## YCo5 [P6/mmm], +1.5% uniaxial strain along [11-20]
PBEsol results
magnetic moment: 1.18 μB per atom
lab value: unstrained YCo5 (CaCu5 type, P6/mmm): saturation moment per atom = 1.39 μB (4.2 K)

## ordered Hf0.5Ti1.5SiC3 [P3m1]
PET-MAD-S 1.6 (machine-learned potential) results
formation energy: -0.27 eV per atom

## MgLaAgSi2 [I-4m2]
PET-MAD-S 1.6 (machine-learned potential) results
lowest optical phonon at the zone centre (negative if imaginary): 85.70 cm⁻¹

## fcc Ar [Fm-3m], (111) biaxial strain, ε∥ = +1.6%, ε⊥ = 0
LDA results
remark: doubtful
hole mass (harmonic mean over directions): 1.972 m_e

## Hg3SnSe2Te2 [P4/mmm]
r²SCAN results
formation energy: -0.13 eV per atom

## Y3CuAg2Ga3 [P-62m]
PET-MAD-S 1.6 (machine-learned potential) results
elastic constant C44: 52.57 GPa
Poisson's ratio (Hill average): 0.303
longitudinal speed of sound in a polycrystal: 4.307 km/s
transverse speed of sound in a polycrystal: 2.291 km/s
elastic Debye temperature: 279.7 K

## NbZrSTe3 [P3m1]
LDA results
volume: 23.9 Å³ per atom

## Sn3ZrS4Se4 [P2/m]
GW (G0W0@r2SCAN) results
theoretical band gap: 1.02 eV

## CsScHgF6 [P312]
r²SCAN results
lattice constant a: 5.956 Å
lattice constant c: 6.147 Å
density: 4.330 g/cm³
mean distance to the nearest neighbour: 2.174 Å

## AgCu4CoSn2 [Pmm2], -1% biaxial strain in the (010) plane
PBEsol results
volume: 14.2 Å³ per atom

## K3ClBr2 [P-3m1]
r2SCAN-L results
formation energy: -2.05 eV per atom

## VGe2 [I4/mmm]
r²SCAN results
volume: 14.5 Å³ per atom

## ordered Ti5Ta0.5Nb0.5 [C2/m], (001) biaxial strain, ε∥ = +3.6%, ε⊥ = 0
HSE12s results
theoretical band gap: 0.00 eV

## K2CdSnCl6 [R3], using the K2CdSnBr6 cell parameters
DD-RSH-CAM results
theoretical smallest direct gap: 4.878 eV

## ZnPbTi4N2 [P-6m2], biaxial ε∥ = +0.8%, (0001) plane
CHGNet 0.3.0 (machine-learned potential) results
energy relative to the unstrained cell: 1.233 meV/atom
mean in-plane stress, positive in tension: 1.554 GPa

## InGa7Te2Se6 [P3m1], +0.8% biaxial strain in the (0001) plane
HSE06+D3 results
volume: 27.5 Å³ per atom

## ordered AlAs0.875Sb0.125 [R3]
MACE-MPA-0+D3(BJ) (machine-learned potential) results
volume: 21.6 Å³ per atom

## MgHg2S3 [Cm], Imm2 ordered phase
PBEsol results
volume: 24.4 Å³ per atom

## ordered HgSe0.75Te0.25 [R3m], biaxial ε∥ = -1%, (0001) plane
r²SCAN results
volume: 30.8 Å³ per atom

## CsTlVF2Br4 [I-4m2]
PBEsol results
remark: doubtful
hole mass (harmonic mean over directions): 3.902 m_e

## ordered AuInS1.5Te0.5 [C2]
PBEsol results
remark: doubtful
static dielectric constant: 15.9

## In2Se [C2/m]
PBEsol results
shortest distance from In to another atom: 2.774 Å

## Pb2Sn2MgCdS6 [C2]
PBEsol results
theoretical band gap: 0.28 eV

## Hf2TiPd2Ni2Sb4 [Pm], at 16 GPa
r²SCAN results
density of states within about 0.4 eV of the Fermi level: 0.341 states/eV per atom